First-principles data

rock salt PaAs was studied in PBEsol, Reuss's bound at 300 K, where its PBEsol-calculated K_Reuss at 300 K equals 123 GPa.

trigonal AlCeSi2 (P-3m1) was studied in PBEsol, Reuss's bound at 300 K, where its PBEsol-calculated K_Reuss at 300 K equals 84 GPa.